Simulation summary

Formula  Space group  Functional  Result
SnSi3O8  Pmmm  MACE-MPA-0 (machine-learned potential)  shear modulus (Hill average) 154.0 GPa; Young's modulus (Hill average) 382.0 GPa
ordered GaP0.5As0.5  Pmn21, No. 31  PET-OMat-S (machine-learned potential)  shear modulus (Hill average) 43.40 GPa; Young's modulus (Hill average) 106.9 GPa; Poisson's ratio (Hill average) 0.232; Vickers hardness (empirical estimate) 6.553 GPa; longitudinal speed of sound in a polycrystal 5.213 km/s; transverse speed of sound in a polycrystal 3.080 km/s